{"compound": "clean Cu(100) single-crystal surface", "system": "ordered monolayer of the phosphonic acid C4H11O3P (R-PO(OH)2 → RPO3* + H2, R = butyl), 4.51 × 10¹⁴ molecules/cm², 2 per cell", "method": "BEEF-vdW on rev-vdW-DF2 geometries", "remark": "this kind of calculation missed its lab check; such changes were mostly too negative", "work function difference (coated minus uncoated) [eV]": 0.22}
{"compound": "bare α-Al2O3(0001)", "system": "ordered monolayer of the phosphonic acid C6H7O3P (R-PO(OH)2 → RPO3H* + H*, R = phenyl, H* on a surface anion), 2.56 molecules per nm², 1 per cell", "method": "optB88-vdW on rev-vdW-DF2 geometries", "remark": "this kind of calculation missed its lab check; such changes were mostly too negative; protons moved, so the layer isn't quite the equation's product; includes a rearrangement of the surface", "Φ_coated − Φ_uncoated (step in E_vac at zero band bending) [eV]": -0.55}
{"compound": "bare Mo(110)", "system": "ordered monolayer of the alkyne C10H18 (R-C≡CH → RCC* + ½ H2, R = octyl), 4.77 molecules per nm², 1 per cell", "method": "r2SCAN+rVV10 on rev-vdW-DF2 geometries", "remark": "this kind of calculation missed its lab check; such changes were mostly too negative", "work function difference (coated minus uncoated) [eV]": -0.94}
{"compound": "bare monoclinic HfO2(001)", "system": "ordered monolayer of the phosphonic acid C6H7O3P (R-PO(OH)2 → RPO3H* + H*, R = phenyl, H* on a surface anion), 3.79 molecules per nm², 2 per cell", "method": "rev-vdW-DF2", "remark": "this kind of calculation missed its lab check; such changes were mostly too negative; includes a rearrangement of the surface", "Φ_coated − Φ_uncoated (step in E_vac at zero band bending) [eV]": -1.77}